tetragonal Mg2MnF6 in P42/mnm, no. 136 by r²SCAN (remark: the magnetic order is undecided) → max. atomic moment 4.23 μ_B, magnetization 0.56 T, ferromagnetic stabilization energy relative to the lowest competing magnetic order 0.0 meV per magnetic atom